Computed values

HSE06 hybrid DFT predicts that the Ga-Sc pair (GaZr–ScZr) in baddeleyite (ZrO2) (charge -1, spin 1/2, about C1 symmetry, nucleus: Sc with 7 O at 2.06 to 2.29 Å, part of the defect, 2.29 Å from the atom with the most spin) (remark: transition-metal guests' couplings missed their lab check; this charge is never the stable one) has a smallest-magnitude principal value of the ⁴⁵Sc hyperfine tensor of -10.1 MHz, an intermediate-magnitude principal value of the ⁴⁵Sc hyperfine tensor of -11.0 MHz, a largest-magnitude principal ⁴⁵Sc HFCC of -11.2 MHz and a core-polarization contribution to the ⁴⁵Sc isotropic hyperfine coupling constant of 1.08 MHz. HSE06 hybrid DFT gives the Sc-Y pair (ScHf–YHf) in ordered Hf0.5Zr0.5O2 (Pc, monoclinic) (polar orthorhombic phase, Hf and Zr in alternate (001) planes, charge -1, spin 1/2, about C1 symmetry, nucleus: Sc with 7 O at 2.05 to 2.32 Å, part of the defect, 2.05 Å from the atom with the most spin) (remark: transition-metal guests' couplings missed their lab check; this charge is never the stable one) a smallest-magnitude principal value of the ⁴⁵Sc hyperfine tensor of -18.1 MHz, an intermediate-magnitude principal value of the ⁴⁵Sc hyperfine tensor of -19.4 MHz, a largest-magnitude principal ⁴⁵Sc HFCC of -20.2 MHz and a core-polarization contribution to the ⁴⁵Sc isotropic hyperfine coupling constant of 2.44 MHz. HSE06 hybrid DFT predicts that La on Hf's site next to Sc on Hf's site in monoclinic HfO2 (P21/c) (charge -1, spin 1/2, about C1 symmetry, nucleus: Sc with 7 O at 2.03 to 2.63 Å, part of the defect, 2.04 Å from the atom with the most spin) (remark: transition-metal guests' couplings missed their lab check; this charge is never the stable one) has a smallest-magnitude principal value of the ⁴⁵Sc hyperfine tensor of -10.6 MHz, an intermediate-magnitude principal value of the ⁴⁵Sc hyperfine tensor of -13.1 MHz, a largest-magnitude principal ⁴⁵Sc HFCC of -13.6 MHz and a core-polarization contribution to the ⁴⁵Sc isotropic hyperfine coupling constant of 1.47 MHz. HSE06 hybrid DFT predicts that a Sc substitutional on Si (ScSi) in beta-SiC (3C polytype, charge 0, spin 1/2, about C3v symmetry, nucleus: Sc with 4 C at 2.10 to 2.17 Å, part of the defect, 2.17 Å from the atom with the most spin) (remark: transition-metal guests' couplings missed their lab check) has a smallest-magnitude principal value of the ⁴⁵Sc hyperfine tensor of 14.9 MHz, an intermediate-magnitude principal value of the ⁴⁵Sc hyperfine tensor of 14.9 MHz, a largest-magnitude principal ⁴⁵Sc HFCC of 112 MHz and a core-polarization contribution to the ⁴⁵Sc isotropic hyperfine coupling constant of -16.2 MHz. HSE06 hybrid DFT predicts that the Sc-vacancy pair (ScMg–VO) in MgO (Fm-3m, cubic) (charge 0, spin 1/2, about C2v symmetry, nucleus: Sc with 5 O at 2.13 to 2.25 Å, part of the defect and with the most spin) (remark: transition-metal guests' couplings missed their lab check; the orbital term is left out, and may be large) has a smallest-magnitude principal value of the ⁴⁵Sc hyperfine tensor of -18.0 MHz, an intermediate-magnitude principal value of the ⁴⁵Sc hyperfine tensor of -18.6 MHz, a largest-magnitude principal ⁴⁵Sc HFCC of -122 MHz and a core-polarization contribution to the ⁴⁵Sc isotropic hyperfine coupling constant of -117 MHz.